Calculated properties

formula  symmetry  case  theory  result
BaAu2GaSi  Cmme  Pd substituting for Au (4-fold site), 1 in 12  r2SCAN  density of states within about 0.4 eV of the Fermi energy 0.484 states/eV per atom
TaNb$_{2}$C$_{2}$  R$\bar{3}$m  vanadium replacing niobium, 1 in every 14 substituted  r2SCAN  density of states within about 0.4 eV of the Fermi energy 0.392 states/eV per atom
La$_{3}$AlO  Pm$\bar{3}$m  neutral aluminum-on-lanthanum antisite, 40-atom host supercell  r2SCAN  density of states within about 0.4 eV of the Fermi energy 0.660 states/eV per atom
ordered BaIn$_{0.5}$Ga$_{3.5}$  P$\bar{4}$m2  -  r2SCAN  density of states within about 0.4 eV of the Fermi energy 0.263 states/eV per atom
YTiIr$_{2}$Al  I$\bar{4}$m2  neutral yttrium vacancy, 25-atom host supercell  MN15-L  density of states within about 0.4 eV of the Fermi energy 0.649 states/eV per atom
W2Ru2CuNi3  Fmmm  -  r2SCAN  density of states within about 0.4 eV of the Fermi energy 0.714 states/eV per atom; Hill-averaged shear modulus G$_{H}$ 114.2 GPa; E$_{VRH}$ 301.0 GPa; enthalpy of mixing ΔH$_{mix}$ from the P4/mmm end members WRuNi$_{2}$ and WRuCu$_{2}$ 10.76 meV atom⁻¹; ν$_{VRH}$ 0.318; aggregate compressional wave velocity V$_{P}$ 5.678 km s⁻¹
Mg2VIn3S8  R-3m  neutral Cu interstitial, 28-atom cell  r2SCAN  density of states within about 0.4 eV of the Fermi energy 0.152 states/eV per atom; spin polarization near the Fermi level 99.84 %; total magnetic moment per cell 5 Bohr magnetons; maximum local spin moment 2.285 Bohr magnetons
Pt$_{5}$NiAl$_{9}$  P3m1  neutral aluminum vacancy (site 8 of 9), 45-atom host supercell  optB86b-vdW  density of states within about 0.4 eV of the Fermi energy 0.261 states/eV per atom
Si$_{4}$C  Imm2  arsenic replacing silicon (site 2 of 5), 1 in every 40 substituted  HSE06  density of states within about 0.4 eV of the Fermi energy 0.074 states/eV per atom
ε-FeSi-type NiSi  -  ruthenium replacing silicon, 1 in every 16 substituted  mBEEF  density of states within about 0.4 eV of the Fermi energy 0.351 states/eV per atom
Zr6CoSe2  P31m  -  mBEEF  density of states within about 0.4 eV of the Fermi energy 0.664 states/eV per atom
Sb3Se2  R-3m  -  r²SCAN+D3(BJ)  density of states within about 0.4 eV of the Fermi energy 0.490 states/eV per atom